DFT results

HSE06 run on melt-quenched amorphous Te0.3333O0.6667, Cl interstitial (Cl_{i}), arithmetic mean over sites (remark: this method missed its lab check; a learned potential made the glass) finished: vertical (Franck–Condon) 0 → +1 transition level above the VBM = 0.21 eV, vertical CTL (0 → +1) depth from the CBM = 3.69 eV, vertical (Franck–Condon) 0 → -1 transition level above the VBM = 2.07 eV, vertical CTL (0 → -1) depth from the CBM = 1.85 eV
r2SCAN run on melt-quenched amorphous Hf0.1667Si0.1667O0.6667, H dopant on an O site (H_{O}), arithmetic mean over sites (remark: the same calculation in HSE06 failed its lab check; a learned potential made the glass) finished: (0/+1) thermodynamic transition level above the valence band edge = 3.81 eV, (−1/0) thermodynamic transition level above the valence band edge = 3.65 eV, (−1/+1) thermodynamic transition level above the valence band edge = 3.73 eV